First-principles data

At the HSEsol level, Cd2PbSeTe2 (Cm) (uniaxial strain ε = +1.5% along [010]) shows a calculated minimum direct energy gap of 2.023 eV.
At the PBEsol+SOC level, AuAg2Ti (I4/mmm) shows a net magnetization of 0.10 μB/atom.